{"compound": "Y3SbP", "space_group": "Pnma", "method": "r²SCAN+rVV10", "mean Bader basin volume (Y) [Å³]": 18.7, "mean Bader basin volume (Sb) [Å³]": 42.3, "mean Bader basin volume (P) [Å³]": 30.7}
{"compound": "Pd4InSb12", "space_group": "Im-3", "method": "r²SCAN+rVV10", "mean Bader basin volume (Pd) [Å³]": 19.7, "mean Bader basin volume (In) [Å³]": 27.1, "mean Bader basin volume (Sb) [Å³]": 26.9}